Simulation summary

crystal & symmetry & case & theory & ionisation energy [eV] & lab value \\
\hline
Sr$_2$LaAlO$_5$ & P2$_1$/c & (101) facet & r2SCAN meta-GGA & 5.0 & - \\
SiC & P6$_3$ & (12$\bar{3}$0) facet & r2SCAN meta-GGA & 5.6 & SiC (phase not stated): ionisation energy = 6.5 eV (approximate value) \\
BaNiO3 & R-3m & (10-11) surface, no spin & r2SCAN meta-GGA & 4.1 & - \\
GaZr$_2$TaO$_8$ & P$\bar{1}$ & (211) facet & r2SCAN meta-GGA & 7.4 & - \\
CaMg$_4$SnBi$_2$ & P6$_3$/mmc & (10$\bar{1}$0) facet & r2SCAN meta-GGA & 3.4 & - \\
AgGaGeSiP$_4$ & I$\bar{4}$ & (100) facet & r2SCAN+rVV10 & 5.2 & - \\
TlCo$_2$Te$_2$ & Cmmm & (010) facet & r2SCAN meta-GGA & 3.3 & - \\
PbBi4Ta2O11Te & P2/c & (100) surface & r2SCAN meta-GGA & 5.4 & - \\
Sc$_2$GeS$_5$ & Imm2 & (010) facet & r2SCAN meta-GGA & 6.6 & - \\
MgAu2O4 & P21/c & (100) surface & r2SCAN meta-GGA & 5.8 & - \\
MgSb$_2$Se$_4$ & Pnma & (001) facet & r2SCAN meta-GGA & 5.8 & - \\
Ga$_2$SbAs & Pmn2$_1$ & (120) facet & r2SCAN meta-GGA & 4.9 & - \\
orthorhombic BaPtO3 (011) surface & Pnma, orthorhombic & - & r2SCAN meta-GGA & 3.5 & - \\
LiAlSi$_3$C$_4$ & Pmn2$_1$ & (010) facet & r2SCAN meta-GGA & 3.2 & - \\
LiTl$_2$CrF$_6$ & P$\bar{3}$m1 & (10$\bar{1}$1) facet & r2SCAN meta-GGA & 5.5 & - \\
HfTi$_2$O$_6$ & I4$_1$/amd & (103) facet & r2SCAN+rVV10 & 7.6 & - \\
NiPd(BO3)2 & R-3 & (10-14) surface & r2SCAN+U & 7.2 & - \\
LaSc(BO$_3$)$_2$ & R$\bar{3}$ & (01$\bar{1}$2) facet & r2SCAN meta-GGA & 7.5 & - \\
ZrW2N4 & Cc & (010) surface & r2SCAN meta-GGA & 5.0 & - \\
wurtzite GaAs & P63mc & (10-10) surface & r2SCAN+rVV10 & 5.1 & GaAs (F-43m): ionisation energy = 5.47 eV (vacuum-cleaved surface) \\
CaFeO3 & Pnma & (010) surface & r2SCAN meta-GGA & 5.9 & - \\
BONH$_2$ & P2$_1$/m & (012) facet & r2SCAN+rVV10 & 5.8 & - \\
KLiC$_2$ & Pnma & (011) facet & r2SCAN+rVV10 & 3.5 & - \\
Ca$_2$BN$_2$Cl & R$\bar{3}$m & (0001) facet & r2SCAN meta-GGA & 6.1 & - \\